First-principles data

HSE06 on r2SCAN geometries run on amorphous InGaZnO4 with a low mass density of 5.24 g cm⁻³, O atom (bonded to 2 Ga and 1 Zn; 3.05 Å from the defect) at an O vacancy (charge 0; the missing O was bonded to 1 In, 1 Ga and 1 Zn; nearest metals Zn at 1.7 Å, In at 1.7 Å, Ga at 2.8 Å, In at 3.1 Å and Ga at 3.3 Å) (remark: such values missed their lab check; a learned potential made the glass) finished: ¹⁷O C_Q = 5.27 MHz